Calculated properties

## melt-quenched amorphous InGaZnO4 (quench rate 270 K/ps), O atom (bonded to 2 In and 1 Ga; 3.34 Å from the defect) at interstitial H (charge -1; as a hydroxyl; nearest metals Zn at 2.4 Å, Ga at 2.4 Å, Ga at 2.5 Å, In at 2.7 Å and Zn at 2.7 Å)
r²SCAN results
remark: not checked against measurements; a learned potential made the glass; the structure isn't a minimum in HSE06; it may ionize in a larger cell; metals trap two of the electrons, and in HSE06 such forms are almost never as stable as charge +1; without the cell's charged background, about 0.2 eV higher per unit of positive charge; with the core hole its sign may differ
O 1s binding energy shift in the initial-state approximation, relative to the O mean in the pristine film: 0.09 eV
O 1s binding energy shift in the initial-state approximation, relative to the same atom without the defect: 0.01 eV